Simulation summary

Compound  Method  Remark  Result
Pm-3m TmIn3(100)/Aea2 Si2CN4(100)  r²SCAN+rVV10  -  closest atomic contact across the interface 2.15 Å; interface dipole (ID) -0.97 eV
P41212 SiO2(101)/P-6m2 WC(11-20)  r²SCAN+rVV10  this method missed its lab check  static dielectric constant ε_⊥ of the film perpendicular to its plane 4.05